Crystal; Method; Remark; Result
non-crystalline Ti0.7Nb0.3O2.15; r2SCAN+rVV10; a learned potential made the glass; "ρ 4.046 g/cc; Young's modulus 99.9 GPa; cation coordination number (mean) 5.55; bond length averaged over all bonds 1.943 Å; energy of formation ΔE_f -3.13 eV/atom"
non-crystalline Si0.62N0.38 (density 2.305 g/cm³); r2SCAN meta-GGA; a learned potential made the glass; total dielectric constant (electronic + ionic) 11.4
amorphous Ti80Nb12Pb8 oxide; r2SCAN with HSE06's shift; a learned potential made the glass; "theoretical optical gap E_opt from Tauc extrapolation 3.92 eV; n (λ = 633 nm) 2.397"
non-crystalline SiBOxNy (Si:B = 75:25, O:N = 35:65); r2SCAN+rVV10; a learned potential made the glass; "ρ 2.573 g/cc; Young's modulus 154 GPa; cation coordination number (mean) 3.72; bond length averaged over all bonds 1.653 Å; energy of formation ΔE_f -1.55 eV/atom"
non-crystalline La0.7Ba0.2Hf0.1O1.45; r2SCAN meta-GGA; a learned potential made the glass; total dielectric constant (electronic + ionic) 24.5
non-crystalline Si0.67K0.17Y0.16O1.665; r2SCAN with HSE06's shift; a learned potential made the glass; "theoretical optical gap E_opt from Tauc extrapolation 6.38 eV; n (λ = 633 nm) 1.565"
non-crystalline Y0.35Si0.3B0.2Al0.15O1.65; r2SCAN meta-GGA; a learned potential made the glass; total dielectric constant (electronic + ionic) 9.74
non-crystalline Ge0.5Te0.3Sb0.1Sn0.1; r2SCAN with HSE06's shift; a learned potential made the glass; n (λ = 1550 nm) 5.141